First-principles data

compound & symmetry & case & method & remark & defect formation energy [eV] \\
\hline
SrLaSi4 & #119 & V(Sr)^0 defect, 30-atom cell, from the pure elements & r2SCAN & doubtful & 3.1 \\
GaAlP2 & #11 & Ga(Al)^0 defect, 32-atom cell, from the pure elements & BEEF-vdW & doubtful: it includes the strain energy of another functional's geometry & 0.2 \\
Al7P3As4 & #1 & V(Al)^0 defect (site 6 of 7), 28-atom cell, from the pure elements & PBEsol & doubtful & 4.3 \\
Mg5ZnIn2 & C2/m & neutral Zn vacancy, 32-atom cell, from the pure elements & PET-OMat-S (machine-learned potential) & - & 0.9 \\
BiSbTe3 & - & neutral Te-on-Bi antisite in a sheet, 20-atom cell, from the pure elements & r2SCAN & - & 1.3 \\
Ca4In3 & #148 & V(Ca)^0 defect (next to 8 Ca and 6 In), 28-atom cell, In-rich & BLYP & doubtful: it includes the strain energy of another functional's geometry & -0.7 \\
TiCoGe2 & P4/nmm & neutral Ge vacancy (4-fold site), 32-atom cell, from the pure elements & PBEsol & - & 2.8 \\
Li2AgMnCl6 & #1 & Mn(Li)^0 defect (site 2 of 2), 30-atom cell, from the pure elements & r2SCAN+rVV10 & doubtful: it includes the strain energy of another functional's geometry & 0.0 \\
PtCu8 & #139 & O(i)^0 defect, 27-atom cell, from the pure elements & r2SCAN & - & 0.1 \\
Hf2ZrSn2Se10 & #164 & V(Se)^0 defect (site 4 of 5), 45-atom cell, from the pure elements & rVV10 & - & 3.0 \\
Hf3ZrIn3 & P63/m & neutral B interstitial, 28-atom cell, from the pure elements & PBEsol & - & -1.2 \\
CaY3Pt8 & #156 & Y(Pt)^0 defect (site 4 of 4), 36-atom cell, from the pure elements & PBEsol & - & 1.0 \\
Y3As2Bi & #164 & Bi(As)^0 defect, 24-atom cell, from the pure elements & HSE06 & doubtful: it includes the strain energy of another functional's geometry & 1.6 \\
Hf6CuZn5 & #12 & V(Zn)^0 defect (site 3 of 3), 24-atom cell, from the pure elements & PBEsol & - & 1.9 \\
FeCo2S4 & #141 & V(Co)^0 defect, 28-atom cell, from the pure elements & AM05 & doubtful: it includes the strain energy of another functional's geometry & 1.8 \\
Ba3Mg4Au4 & #71 & B(i)^0 defect, 33-atom cell, from the pure elements & PBEsol & - & 2.0 \\
In2B2As3Sb & #8 & In(Sb)^0 defect, 48-atom cell, from the pure elements & r2SCAN+SOC & doubtful: it includes the strain energy of another functional's geometry & -0.5 \\
Mg2Cd3Se2Te3 & Cm & neutral Li interstitial, 30-atom cell, from the pure elements & PBEsol & doubtful & 0.1 \\
SrCoSi & P4/nmm & neutral N interstitial, 24-atom cell, from the pure elements & PET-MAD-S 1.6 (machine-learned potential) & - & -2.0 \\
Si6C & #160 & Si(C)^0 defect (site 1 of 2), 42-atom cell, Si-rich & HSE06 & doubtful: it includes the strain energy of another functional's geometry & -0.3 \\
Ge3Si6C & Imm2 & neutral Si-on-Ge antisite (site 1 of 3), 50-atom cell, from the pure elements & r2SCAN+D3(BJ)-ATM & - & -0.1 \\
YNiSn & #157 & V(Ni)^0 defect (next to 6 Sn and 3 Y), 27-atom cell, from the pure elements & LDA & doubtful: it includes the strain energy of another functional's geometry & 1.2 \\
Zn6S3Se2Te & #156 & O(i)^0 defect, 36-atom cell, from the pure elements & r2SCAN+D3(BJ) & - & -0.1 \\
SrAg6Zn6 & #12 & Ag(i)^0 defect, 26-atom cell, from the pure elements & optB86b-vdW & doubtful: it includes the strain energy of another functional's geometry & 1.8 \\